* trinickel aluminide [Pm-3m], nitrogen hopping between interstitial positions: r2SCAN+rVV10 + harmonic transition-state theory on rescaled r2SCAN geometries and vibrations (remark: not checked against measurements; run without spin, though r2SCAN would give the crystal moments) log10 diffusivity (m²/s, T = 100 °C) -36.9, log10 diffusivity (m²/s, T = 400 °C) -22.7, log10 diffusivity (m²/s, T = 800 °C) -16.2, activation energy for diffusion from the Arrhenius slope at 400 °C 2.36 eV, base-10 logarithm of the Arrhenius prefactor for diffusion in m²/s at 400 °C -5.1
* amorphous In3GaZn2O8 with an amorphous Al2O3 overlayer, O atom (bonded to 1 Zn at 1.84 Å, 1 Ga at 1.86 Å and 1 In at 2.17 Å; 3.8 Å from the defect's centre; 1.8 Å into the amorphous In3GaZn2O8 from the interface) at an In vacancy with added 2 H (charge -1; 2.0 Å into the amorphous In3GaZn2O8 from the interface) in a stack: HSE06 ΔSCF (remark: atoms' shifts narrowly missed their lab check; one small model of the interface) change in the same atom's O 1s binding energy on introducing the defect -0.25 eV
* SnF4(001), reaction Sn* + 4 F* + 4 CH3COOH(g) → Sn vacancy + Sn(CH3COO)4(g) + 4 HF(g) at a top Sn atom (originally bonded to 6 F), 1.65 nm² cell: r2SCAN+rVV10 (remark: this method missed its lab check on which materials etch) overall reaction energy per removed atom 3.85 eV
* (2×1)-reconstructed Si(100) surface with one Si–OH and one Si–H per dimer, all Si–OH on the same side of the row, S atom (in a molecule with no bond to the surface; bonded to H and C; accepting an H bond from O, donating an H bond to O) of intact adsorbed HexSH, surface coverage 0.85 nm⁻²: r2SCAN+rVV10 (remark: the surface is metastable, as it has a lower form) length of the S–H bond 1.35 Å, length of the S–C bond 1.83 Å, d(H···A) of the H-bond accepted from O 2.20 Å, H···A contact length of the donated hydrogen bond (A = O) 2.18 Å, height h above the top non-H atom of the adsorbate-free slab 2.3 Å
* excess Ru atom in non-crystalline SnO2, charge state 0, averaged over the lowest-energy site in each cell: HSE06 on r2SCAN geometries (remark: not checked against measurements; a learned potential made the glass; charge or spin leaves the guest in some cells; an electronic state is unsure) incorporation energy relative to an isolated Ru atom -4.94 eV
* hydroxylated monoclinic HfO2(-111), with 2.3 terminal OH and 2.3 bridging OH per nm², C atom (bonded to 2 H, and to O and Hf of the surface) of intact adsorbed CH2, coverage 0.76 per nm²: PBEsol ΔSCF on r2SCAN+rVV10 geometries (remark: its lab check passed, but had no case like this; at best metastable, as a reacted form is lower; a bond of the surface opens) C 1s binding energy (referenced to the vacuum level of the adsorbate-free surface, calibrated to one measured line) 289.35 eV
* non-crystalline In-Ga oxide of metal composition In:Ga = 1:5, O atom (neighbours Ga at 1.86 Å (which has 4 O), Ga at 1.88 Å (4 O), Ga at 1.96 Å (3 O); 2.9 Å from the defect) at an O vacancy (charge 0; the missing O was bonded to 3 Ga; nearest metals Ga at 1.4 Å, Ga at 1.5 Å, Ga at 2.3 Å, Ga at 2.7 Å and Ga at 3.4 Å), broadening = 1 eV, energy calibrated to expt. ZnO peak: LAK with a full core hole on r2SCAN geometries (remark: such values missed their lab check; a learned potential made the glass; includes a lasting rearrangement of the glass) oxygen K-edge XAS onset (0.25 Mb cross-section threshold) 533.01 eV, centre of gravity of the oxygen K-edge X-ray absorption spectrum over 528–548 eV 538.55 eV, E_peak (O K-edge XAS, peak 1 of 3) 535.0 eV, O K-edge XAS peak position (peak 2 of 3) 541.5 eV, O K-edge photoabsorption peak location (no. 3 of 3) 546.1 eV
* attack of aqueous HF2⁻, accompanied by NH4⁺, that breaks the Ge–Ge bond of the Ge cluster model GeH(OH)2-GeH3, reactants plus 3 explicit H2O, preformed etchant complex conc. 1 M, associative mechanism: PBE0-D3(BJ)/SMD//B3LYP-D4 (remark: this method missed its lab check; ωB97M-V's barriers for Ge and SiGe are far above those from measured etch rates) Gibbs free energy barrier at 25 °C (largest rise from the reactants or any preceding minimum) 131.5 kJ mol⁻¹, log10(k_Eyring/s⁻¹) per bond at 25 °C with 1 mol/L pre-associated etchant -10.2
* amorphous TiO2, one N2 molecule, at one cell's bottleneck, centred 1.57 Å from the nearest atom of the undisturbed glass, closest contact N to O 2.17 Å, at the transition state: r2SCAN+rVV10 (remark: a learned potential made the glass; bonds of the glass change; the gas only turns or shifts at the saddle; the barrier is only a lower bound for its path; a lower path may be missing) harmonic vibrational frequency of the guest's highest mode with the glass atoms frozen 2310 cm-1, harmonic vibrational frequency of the guest's 2nd highest mode with the glass atoms frozen 430 cm-1, 3rd highest harmonic vibrational wavenumber of the guest in the rigid glass 350 cm-1, harmonic wavenumber ν̃ of the 4th highest guest mode in a rigid glass matrix 300 cm-1, harmonic wavenumber ν̃ of the 5th highest guest mode in a rigid glass matrix 230 cm-1
* O diffusion along the coincidence interface of W(001) with TiN(001), periodic interface cell with 8:9 surface cells, 45° between the lattices, TiN strain -0.2% × -0.2%: RPBE (remark: the same calculation in r2SCAN missed its lab check; an idealized interface) [010] diffusion activation energy, migration plus any defect formation 1.58 eV, [-100] diffusion activation energy, migration plus any defect formation 1.58 eV, change in diffusion activation energy from bulk to boundary (direction of lowest activation energy) 1.37 eV, activation energy of the triple product sδD_gb minus that of bulk diffusion (easiest direction) -2.27 eV
* Ru in place of one Si atom 0.3 Å below the Si-terminated C49-TiSi2(021) surface, axes a < c < b: BEEF-vdW on rescaled rev-vdW-DF2 geometries (remark: the same calculation in rev-vdW-DF2 missed its lab check on pure metals; the real surface would probably be partly covered by its own adatoms) substitution energy of Ru for Si relative to bulk Ru and bulk Si 0.59 eV, seg. energy (ref. like site at depth 5.1 Å, negative favors this site) -0.18 eV
* VN [P-6m2], Ga on N's site, rich limits set by the pure elements or spontaneous vacancies, ignoring other compounds: PBEsol on r2SCAN geometries (remark: not checked against measurements) dissolution energy of Ga from bulk Ga (V-rich) 6.15 eV, dissolution energy of Ga from bulk Ga (N-rich) 8.91 eV
* AlH(CH3)Cl on Al/Ru-terminated RuAl(110): rev-vdW-DF2 d_min(Al–Ru), adsorbate Al to surface Ru 2.46 Å, minimum Al-Al bond length between adsorbate and surface 2.78 Å, d_min(Cl–Ru), adsorbate Cl to surface Ru 2.57 Å, d_min(H–Ru), adsorbate H to surface Ru 1.69 Å, internal Al-C bond length of the adsorbate 1.96 Å, internal C-H bond length of the adsorbate 1.10 Å
* CH3CC on Hf/N-terminated HfN(100): rev-vdW-DF2 d_min(C–Hf), adsorbate C to surface Hf 2.24 Å, longest C-C bond length in the adsorbate 1.49 Å, internal C-H bond length of the adsorbate 1.10 Å
* V at the coincidence interface of Cu(111) with Ta-terminated WC-type TaN(0001), substituting on the most compressed Cu site, one solute atom per 0.66 nm², matched at 4:3 surface cells, rotated by 30°, TaN strained by -0.6% and -0.6%: r2SCAN meta-GGA (remark: not checked against measurements; an idealized interface, with no sites tried inside the TaN) segregation energy relative to a substitutional site in bulk Cu (negative = favorable segregation) -0.13 eV
* P-4m2 GaAlAs2 doped with 1.4×10²¹ cm⁻³ Si (12.5% of the Ga sites), ordered alloy supercell, periodic charge-neutral doping, pristine r2SCAN lattice constants, SOC not included: r2SCAN meta-GGA (remark: not checked against measurements) band velocity at the Fermi surface normalized to the undoped band's (corrected for the dopant array's band folding) 1, spectral weight of the unfolded band at the Fermi surface 89 %, Si-projected weight of the band at EF 11 %, wavefunction weight of the undoped band on the replaced atom at kF 6.2 %
* polar Pca2₁ HfO2 with cation-site fractions of 12.5% Sc and 6.25% W, zero stress, one Hf26Sc4W2O64 special quasirandom structure (SQS): r2SCAN+rVV10 Q_Bader(Sc), mean 2.13 e, Q_Bader(Hf), mean 2.73 e, Q_Bader(W), mean 3.13 e, Q_Bader(O), mean -1.34 e
* Ti–N bond cleavage in TiF3-NH2 (a cluster model of an oxidized titanium nitride surface) by H3PO4 in aqueous solution, extra explicit waters: 3, etchant: 1 M, path: new group binds to the metal first: LC-ωPBE-D3(BJ)/SMD//B3LYP-D4 (remark: this method missed its lab check; includes the metal's uptake of water; the metal may hold too few waters) Gibbs energy change ΔG for forming the prereaction complex from the separated reactants at 25 °C -93.5 kJ mol⁻¹, ΔG of TS1 for Ti-O bond formation at 25 °C with respect to the separate reactants -68.4 kJ mol⁻¹, relative Gibbs energy of intermediate 1 (bond intact, new group other than H2O on the metal center, 25 °C, separated reactants = 0) -82.6 kJ mol⁻¹, Gibbs energy ΔG of transition state 2 (transfer of hydrogen) relative to the infinitely separated reactants at 25 °C -70.5 kJ mol⁻¹, ΔG of the second intermediate vs. separated reactants (bond intact, new ligand other than H2O on the metal, 25 °C) -116.5 kJ mol⁻¹, ΔG(TS3, Ti–N cleavage + H transfer) vs. separated reactants at 25 °C -65.9 kJ mol⁻¹
* SiO2 (amorphous, surface OH: 4.1 nm⁻²), band of the Si-O stretch of O bonded to Hf and Si (mixed with the symmetric Hf-O stretch of O bonded to Hf and Si; motion of the slab's own bonds; the higher in wavenumber of 2 such; one mode per cell) at the reacting site after the step (O)2HfCl2* + H2O → (O)2HfCl(OH)* + HCl (earlier: HfCl4 binds at O-H and loses Cl as HCl, then the grafted group loses Cl as HCl to another O-H), 1.5 nm² per periodic cell: r2SCAN+rVV10 (remark: one small patch, and a learned potential made the glass; the product may have lower forms) mean bond distance of the stretching bonds 1.593 Å, Cartesian force constant of the bonded pair projected onto the bond axis 28.8 eV/Å², proportion of the band due to the named motion 59 %
* WF6 adsorbed on fluorinated α-Al2O3(1-102), with 8.2 terminal F and 8.2 bridging F per nm², coverage 0.82 per nm², intact: r2SCAN+rVV10 (remark: the surface is metastable, as it has a lower form; a bond of the surface opens) deformation energy of the surface 0.76 eV, energy cost of distorting the adsorbate from its free geometry to its adsorbed geometry 0.42 eV, adsorbate-surface interaction energy E_int at the adsorbed geometry -2.17 eV, nonlocal dispersion contribution to the adsorption energy -0.26 eV
* Ta3N5 [Cmcm], Au on Ta's site, on the 8f site with 6 N neighbours at a mean 2.09 Å: r2SCAN meta-GGA Bader charge on Au for defect charge state q = 0 1.24 e, Bader charge on Au for defect charge state q = -2 0.84 e, Bader charge on Au for defect charge state q = -4 0.28 e
* gas-phase SiF2 elimination from SiF2(NiPr2)⁺ yielding rearranged NiPr2⁺: ωB97M-V//ωB97X-D3(BJ) (remark: not checked against measurements; the ion is at best metastable) energy change on dissociation at 0 K -0.17 eV
* the reaction Zn(C2H5)2* → Zn(C2H5)* + C2H5* on Mo(110) precovered with 2.3 acac per nm², 1.75 nm² cell, acac: acetylacetonate: harmonic transition-state theory on rev-vdW-DF2 (remark: this method missed its lab check on clean surfaces' barriers; the layer has a lower arrangement that the search missed; may be too fast, as any rise to the separated fragments isn't counted) log10 of the reactive sticking probability at 300 °C, assuming no blocking by the layer 0.0
* first-order saddle point on the gas-phase protolysis pathway from MoF6 + CH3SH to Mo(CH3S)F5 + HF, on the singlet surface: ωB97X-D3(BJ) magnitude of the imaginary vibrational frequency 777 cm-1, Hirshfeld charge of the first reactant fragment -0.19 e
* germanium, single vacancy complexed with fluorine in an interstitial position (V_Ge–F_i), at the measured lattice, charge -1, spin 1, about Cs symmetry, nucleus: Ge with 4 Ge at 2.45 Å, 2.45 Å from the atom with the most spin, mean of 2 alike: r2SCAN on HSE06 geometries (remark: the ground state is unsure; probably depends on the cell's size) net unpaired spin inside the atomic Voronoi polyhedron 0.046 electrons
* bare (111) surface of cubic bixbyite In2O3, O atom (bonded to C, and to In of the surface; accepting an H bond from O) of intact adsorbed hexafluoroacetylacetone (enol), surface coverage 0.56 nm⁻²: HSE06 ΔSCF on r2SCAN+rVV10 geometries (remark: not checked against measurements) shift in O 1s binding energy from O bonded to C in gaseous Hhfac -2.24 eV
* an extra Pt atom in hydrogenated amorphous silicon nitride (SiN:H) with 20% H, charge 0, mean over cells' lowest sites: r2SCAN+rVV10 on r2SCAN geometries (remark: not checked against measurements; the glass is a bond-switching model; the glass settled further in some cells) E_sol vs. bulk Pt 0.20 eV, incorporation energy relative to an isolated Pt atom -5.91 eV
* (0001) face of bare ruthenium, ordered monolayer of the sulfonic acid C6H6O3S (R-SO3H → RSO3* + ½ H2, R = phenyl), coverage 3.17 molecules nm⁻², 1 per surface cell: r2SCAN+rVV10 on rev-vdW-DF2 geometries (remark: this kind of calculation missed its lab check; such changes were mostly too negative) ΔWF upon coating -2.74 eV
* aqueous cleavage of the Si-Ge bond of Si(OH)-Ge at a corner of a ten-atom cage cut from silicon and capped with H, as on a (111) face, with Si elsewhere (a cluster model of SiGe) by water, direct reaction in pure water with 3 more waters included explicitly, no intermediate adduct: ωB97M-V/SMD//B3LYP-D4 (remark: this method missed its lab check; ωB97M-V's barriers for Ge and SiGe are far above those from measured etch rates) gas-phase electronic energy term in the Gibbs free energy barrier ΔG‡ at 25 °C 72.8 kJ mol⁻¹, implicit solvation term in ΔG‡ (25 °C) -35.4 kJ mol⁻¹, ZPE part of the Gibbs barrier (25 °C) -8.5 kJ mol⁻¹, thermal enthalpy correction to ΔG‡ (excluding ZPE) at 25 °C -0.2 kJ mol⁻¹, −TΔS contribution to ΔG‡ at 25 °C 46.4 kJ mol⁻¹
* ligand substitution [Zr(OH)2(H2O)6]²⁺ + C6H5NO2 ⇄ [Zr(C6H4NO2)(OH)(H2O)5]²⁺ + 2 H2O in aqueous medium, ligand, in any protonation state: picolinate: ωB97M-V/SMD//B3LYP-D4 with 12 explicit outer waters (remark: not checked against measurements, and ωB97M-V/SMD's mean absolute error on binding constants is 2.5 log units) decimal logarithm of the equilibrium constant K at 25 °C 4.3, standard Gibbs free energy of reaction at 25 °C -24.6 kJ mol⁻¹
* perovskite CaTiO3 with 1 Na for Ca and 1 Ta for Ti in 8 formula units, one quasi-random cell, stress-free, space group P1, pseudocubic axes a ≤ b ≤ c: r2SCAN+rVV10 (remark: not checked against measurements; the perovskite cell's tilts and polarity may come from its cation order) mean angle subtended at a shared anion by adjacent octahedral cations 154.1 degrees, maximum deviation of the cell angles from 90° 1.0 degrees
* 5-layer WS2 slab with the stacking sequence AbA-BaB-AbA-BaB-AbA, atomic planes listed from the bottom, A/B/C for anions and a/b/c for cations: rev-vdW-DF2 (remark: not checked against measurements; this method probably binds layers somewhat too strongly) Eb per interface 22.87 meV/Å²